Simulation summary

We ran HSE06 on r²SCAN geometries on an O atom (of a hydroxyl; neighbours Ga at 1.87 Å (which has 4 O), Zn at 1.98 Å (4 O); H at 0.987 Å; 0.99 Å from the defect) at interstitial H (charge +1; as a hydroxyl; nearest metals Zn at 2.4 Å, Ga at 2.4 Å, In at 2.4 Å, Ga at 2.8 Å and In at 2.8 Å) in amorphous multicomponent oxide with In, Ga and Zn cations in a mole ratio of 1:2:1 (remark: such values missed their lab check; a learned potential made the glass) and found that its ¹⁷O QCC (C_Q) is -4.94 MHz and its electric-field-gradient (EFG) asymmetry η is 0.76.
We ran r2SCAN on an O atom (neighbours Ga at 1.99 Å (which has 5 O), In at 2.01 Å (4 O), Zn at 2.02 Å (4 O); 2.78 Å from the defect) at interstitial H (charge -1; as H on metal; nearest metals Zn at 1.6 Å, In at 2.5 Å, Zn at 2.7 Å, Zn at 3.0 Å and In at 3.1 Å) in amorphous InGaZnO4 of low density (4.75 g/cm³) (remark: such values missed their lab check; a learned potential made the glass; usually not the lowest form at this charge; includes a lasting rearrangement of the glass) and found that its ¹⁷O QCC (C_Q) is -3.56 MHz and its electric-field-gradient (EFG) asymmetry η is 0.79.
When an O atom (bonded to 3 In; 3.09 Å from the defect) at interstitial H (charge -1; as a hydroxyl; nearest metals Zn at 2.5 Å, In at 2.6 Å, In at 2.6 Å, Zn at 2.9 Å and Ga at 3.0 Å) in amorphous multicomponent oxide with In, Ga and Zn cations in a mole ratio of 2:2:1 is calculated with HSE06 on r²SCAN geometries (remark: such values missed their lab check; a learned potential made the glass; metals trap two of the electrons, and in HSE06 such forms are almost never as stable as charge +1; includes a lasting rearrangement of the glass), the ¹⁷O QCC (C_Q) is 5.28 MHz.
When an O atom (of a hydroxyl; neighbours Ga at 1.92 Å (which has 4 O), Zn at 2.01 Å (4 O), Zn at 2.18 Å (4 O); H at 0.985 Å; 0.98 Å from the defect) at interstitial H (charge +1; as a hydroxyl; nearest metals Ga at 2.4 Å, Zn at 2.5 Å, Ga at 2.7 Å, Ga at 2.8 Å and Zn at 2.8 Å) in gallium zinc oxide (amorphous, 2 Ga per 1 Zn) is calculated with LAK on r²SCAN geometries (remark: such values missed their lab check; a learned potential made the glass), the ¹⁷O QCC (C_Q) is -5.40 MHz and the electric-field-gradient (EFG) asymmetry η is 0.74.
We ran LAK on r²SCAN geometries on an O atom (bonded to 3 In at 2.06 to 2.17 Å) in amorphous multicomponent oxide with In, Ga and Zn cations in a mole ratio of 3:1:1 (non-defective cell, melt-quench realization 1) (remark: such values missed their lab check; a learned potential made the glass) and found that its ¹⁷O QCC (C_Q) is 5.81 MHz.
We ran HSE06 on r²SCAN geometries on an O atom (bonded to 3 In and 1 Zn; 2.79 Å from the defect) at interstitial H (charge +1; as a hydroxyl; nearest metals In at 2.6 Å, Zn at 2.6 Å, In at 2.7 Å, In at 3.1 Å and In at 3.2 Å) in indium zinc oxide (amorphous, 2 In per 1 Zn) (remark: such values missed their lab check; a learned potential made the glass; includes a lasting rearrangement of the glass) and found that its ¹⁷O QCC (C_Q) is -3.89 MHz.
When an O atom (bonded to 1 In, 2 Ga and 1 Zn; to 1 In and 2 Ga without the defect; 3.83 Å from the defect) at an O vacancy (charge +2; the missing O was bonded to 1 In, 1 Ga and 1 Zn; nearest metals In at 2.4 Å, Zn at 2.4 Å, Ga at 3.2 Å, Ga at 3.3 Å and In at 3.4 Å) in amorphous In-Ga-Zn oxide (In:Ga:Zn = 1:3:2) is calculated with LAK on r²SCAN geometries (remark: such values missed their lab check; a learned potential made the glass; includes a lasting rearrangement of the glass), the ¹⁷O QCC (C_Q) is -3.65 MHz.
When an O atom (bonded to 1 Ga and 2 Zn; 3.12 Å from the defect) at interstitial H (charge -1; as a hydroxyl; nearest metals Zn at 2.5 Å, Zn at 2.6 Å, Zn at 2.7 Å, Zn at 3.0 Å and Zn at 3.0 Å) in gallium zinc oxide (amorphous, 1 Ga per 5 Zn) is calculated with LAK on r²SCAN geometries (remark: such values missed their lab check; a learned potential made the glass; it may ionize in a larger cell; metals trap two of the electrons, and in HSE06 such forms are almost never as stable as charge +1), the ¹⁷O QCC (C_Q) is 3.65 MHz.
We ran HSE06 on r²SCAN geometries on an O atom (bonded to 2 In and 2 Zn; 3.14 Å from the defect) at an O vacancy (charge 0; the missing O was bonded to 3 In; nearest metals In at 1.8 Å, In at 1.9 Å, In at 2.5 Å, In at 3.2 Å and Zn at 3.5 Å) in amorphous In-Ga-Zn oxide (In:Ga:Zn = 2:1:2) (remark: such values missed their lab check; a learned potential made the glass) and found that its ¹⁷O QCC (C_Q) is -2.15 MHz.
When an O atom (bonded to 3 In and 1 Ga; 3.07 Å from the defect) at interstitial H (charge -1; as a hydroxyl; nearest metals In at 2.6 Å, In at 2.6 Å, In at 2.7 Å, Ga at 2.8 Å and Ga at 2.9 Å) in amorphous In-Ga oxide (In:Ga = 3:1) is calculated with r2SCAN (remark: such values missed their lab check; a learned potential made the glass; it may ionize in a larger cell; metals trap two of the electrons, and in HSE06 such forms are almost never as stable as charge +1), the ¹⁷O QCC (C_Q) is -2.51 MHz and the electric-field-gradient (EFG) asymmetry η is 0.49.
We ran r2SCAN on an O atom (neighbours Ga at 1.83 Å (which has 4 O), Ga at 1.85 Å (4 O), Ga at 1.95 Å (5 O); 2.42 Å from the defect) at an O vacancy holding one H (charge +1; as H on metal; the missing O was bonded to 2 In and 2 Ga; nearest metals In at 2.0 Å, Ga at 2.3 Å, In at 2.3 Å, Ga at 2.4 Å and In at 2.9 Å) in amorphous In-Ga-Zn oxide (In:Ga:Zn = 3:2:1) (remark: such values missed their lab check; a learned potential made the glass) and found that its ¹⁷O QCC (C_Q) is 5.61 MHz and its electric-field-gradient (EFG) asymmetry η is 0.41.
When an O atom (bonded to 1 In and 3 Zn; 3.30 Å from the defect) at an O vacancy holding one H (charge +1; as H on metal; the missing O was bonded to 1 In, 1 Ga and 1 Zn; nearest metals In at 1.8 Å, Zn at 2.5 Å, Ga at 2.6 Å, In at 3.2 Å and Zn at 3.4 Å) in amorphous multicomponent oxide with In, Ga and Zn cations in a mole ratio of 1:1:4 is calculated with r2SCAN (remark: such values missed their lab check; a learned potential made the glass; the sign means little, as η is near 1), the ¹⁷O QCC (C_Q) is 1.31 MHz and the electric-field-gradient (EFG) asymmetry η is 0.90.